Calculated properties

According to MACE-MPA-0 (machine-learned potential), Ti1 Zn2 in Fd3̄m, no. 227 has a Voigt–Reuss–Hill shear modulus of 62.15 GPa, a VRH-averaged elastic modulus E of 159.2 GPa, a single-crystal elastic constant C11 of 204.9 GPa, a single-crystal elastic constant C12 of 78.83 GPa, a single-crystal elastic constant C44 of 61.57 GPa and a polycrystalline Poisson's ratio ν (Hill average) of 0.281.